Calculated properties

r²SCAN's bands fitted to HSE06's (with spin-orbit coupling) gives GeP2 (No. 62) (temperature: 300, bands: hse06, carriers: holes, doping: 19) a HSE06+SOC band gap of the bands used of 1.91 eV.
r²SCAN+rVV10 predicts that Hg5As2I4 (P21) has a V/N of 34.1 Å³/atom.
r²SCAN gives Pd3Cu2Zn (No. 164) a room-temperature resistivity of 2.8 uOhm cm.
HSE gives LiSr2TcO6 (No. 87) a calculated minimum vertical gap between the valence and conduction bands of 2.29 eV.
r²SCAN gives RbI2 (No. 2) a formation energy of -1.14 eV/atom.
r²SCAN predicts that Bi2ZnTiO6 (No. 146) has a formation energy of -1.96 eV/atom.
r²SCAN gives KW2O6 (No. 83) (wavelength: 633, thickness: 10) an a* (+ red, − green) of 38, a b* component in CIE L*a*b* color space of -4, a C*ab of 38, a solar absorptance of a flat surface of 53 %, a T_vis (daylight, 10 nm thick film) of 97 % and a width of the spectral range with hyperbolic behavior of 0.17 eV.
r²SCAN gives RuOsB2 (No. 44) a total magnetic moment per atom of 0.00 μB per atom.